Simulation summary

[HSEsol+SOC] ordered Ge0.25Si0.75 (I-42d), (1 1 0) surface, 7.8 Å film with H-terminated surfaces: calculated VBM–CBM gap = 1.8 eV
[DFT-r2SCAN] AuCuInSn3 (P3m1): DOS near E_F (about ±0.4 eV) = 0.362 states/eV per atom
[DFT (LDA)] ScHfN2 (P4/mmm), (1 1 0) surface, 11.2 Å thick film: WF = 2.3 eV
[TASK] SnTeS4 (Pmn21), sheet, 3 layers: directionally averaged hole effective mass (harmonic mean) = 0.602 m_e